Crystal & System & Method & Remark & Principal ¹⁷O hyperfine value (smallest in size) [MHz] & Principal ¹⁷O hyperfine value (middle in size) [MHz] & Principal ¹⁷O hyperfine value (largest in size) [MHz] & Core-polarization part of the isotropic ¹⁷O hyperfine coupling [MHz] \\
\hline
monoclinic HfO$_2$ & Sr replacing Hf next to a vacancy on the O sublattice, charge +1, spin 1/2, on the O site with 3 Hf at a mean 2.08 Å, about C1 symmetry, nucleus: O with 3 Hf at 2.05 to 2.19 Å, 2.38 Å from the atom with the most spin & HSE06 hybrid DFT & this charge is never the stable one & -0.03 & 0.84 & -114 & 32.6 \\